Q: What does r2SCAN give for a Zn atom (bonded to 4 O; 3.57 Å from the defect) at an O vacancy holding one H (charge +1; as H on metal; the missing O was bonded to 1 In and 3 Zn; nearest metals Zn at 1.7 Å, In at 1.9 Å, Zn at 2.2 Å, Zn at 2.7 Å and In at 3.3 Å) in amorphous In-Zn mixed oxide with a molar In-to-Zn ratio of 1:2 (remark: not checked against measurements; a learned potential made the glass; without the cell's charged background, about 0.2 eV higher per unit of positive charge; with the core hole its sign may differ)?
A: The initial-state ΔBE(Zn 1s) vs. the Zn mean in the defect-free film is 0.20 eV and the Zn 1s BE shift (initial state only, same atom, defective minus pristine) is 0.20 eV.

Q: What does r²SCAN ΔSCF on r²SCAN+rVV10 geometries give for a surface O atom (bonded to Al, and to W of the adsorbate; 1.4 Å above the adsorbate-free surface's top heavy atom) beside reacted WOCl4 (split into Cl2OW (on Al and O) and 2 × Cl (on Al)) on bare α-Al2O3(0001) (coverage 0.73 per nm²) (remark: its lab check passed, but had no case like this; other products may be lower; less sure, as electrons probably drifted into a level that the hole pulls down)?
A: The O 1s binding energy (referenced to the vacuum level of the adsorbate-free surface, calibrated to one measured line) is 536.46 eV, the O 1s BE shift from the substrate signal is 1.13 eV and the O 1s core-level shift from the substrate line (final-state part only) is -0.78 eV.

Task: estimate the transition-state theory with Eckart tunneling on ωB97M-V//ωB97X-D3(BJ) result for the gas-phase protolysis Ga(C2H5)2(NH2) + NH3 → Ga(C2H5)(NH2)2 + C2H6 (remark: this method missed its lab check on rates).
Answer: log₁₀ reaction probability per collision (100 °C, high-pressure limit) -16.3, log₁₀ reaction probability per collision (200 °C, high-pressure limit) -13.9, log₁₀ reaction probability per collision (300 °C, high-pressure limit) -12.2 and log₁₀ reaction probability per collision (400 °C, high-pressure limit) -10.9

Q: What does r2SCAN give for a pair made of a substitutional vanadium impurity at the silicon site and a carbon antisite on the silicon site in 4H-silicon carbide (4H polytype, charge 0, C1 symmetry, local vibrational mode: the 2nd highest of 6, in a phonon gap) (remark: its lab check passed, but had no case like this)?
A: The ω_harm is 701 cm⁻¹, the harmonic vibrational frequency (96-site supercell, single k-point) is 688 cm⁻¹, the ω_harm (¹²C → ¹³C at the defect's C) is 698 cm⁻¹ and the harmonic wavenumber for ¹²C → ¹³C substitution at a site 1.68 Å from the C atom of the defect is 694 cm⁻¹.

Q: What does rev-vdW-DF2 give for a bilayer of GaSe-type Ga2SSe (Se-Ga-Ga-S from the bottom) on PtSe2 in AbC AccA stacking (sites lettered from the bottom, anions in capitals, strained to a common lattice) (remark: not checked against measurements)?
A: The calculated band gap E_g is 1.16 eV.

Q: What does PBE0-D3(BJ)/SMD//B3LYP-D4 with 12 explicit outer waters give for the reaction [Zr(C2O4)(H2O)6]²⁺ ⇌ [Zr(C2O4)(OH)(H2O)4]⁺ + H2O + H⁺ in aqueous solution (ligand, in any protonation state: oxalate) (remark: the same calculation in ωB97M-V/SMD missed its lab check; the method's mean absolute error on like measurements is 2.2 log units)?
A: The pKa (25 °C) is -4.5.

Q: What does r²SCAN on HSE06 geometries give for a substitutional antimony impurity at the hafnium site in hafnium silicate (HfSiO4) (I4_1/amd) (charge -2, spin 1/2, about D2d symmetry, nucleus: Hf with 8 O at 2.03 to 2.39 Å, 3.64 Å from the atom with the most spin, mean of 4 alike) (remark: this charge is never the stable one)?
A: The spin density integrated over the atom's Voronoi cell is 0.017 electrons.

Q: What does LAK ΔSCF on r²SCAN geometries give for the O atom (of those within 4 Å) whose 1s level changes most at an O vacancy (charge +2) in low-density a-InGaZnO4 model with ρ = 5.53 g·cm⁻³ (remark: not checked against measurements; a learned potential made the glass; some sites include a lasting rearrangement of the glass)?
A: The 1-standard-deviation spread of the O 1s XPS chemical shift over 33 sites is 0.58 eV.